Simulation summary

According to DD-PBE0 on HSE06 geometries, Ta on Si's site in diamond cubic Si (Fd-3m) (charge -1, spin 1, about Td symmetry, nucleus: Ta with 4 Si at 2.49 Å, part of the defect and with the most spin) has a spin density integrated over the atom's Voronoi cell of 1.086 electrons.
At the r²SCAN on HSE06 geometries level, La on Hf's site in monoclinic HfO2 (P21/c) (charge 0, spin 1/2, about C1 symmetry, nucleus: Hf with 7 O at 2.03 to 2.22 Å, 3.12 Å from the atom with the most spin) shows a spin density integrated over the atom's Voronoi cell of -0.004 electrons.
According to r²SCAN on HSE06 geometries, a vacancy of C next to a vacancy of C in 3C-SiC (F-43m) (3C polytype, charge +1, spin 1/2, about Cs symmetry, nucleus: Si with 4 C at 1.88 to 1.92 Å, 3.1 Å from the atom with the most spin, mean of 2 alike) has a spin density integrated over the atom's Voronoi cell of 0.005 electrons.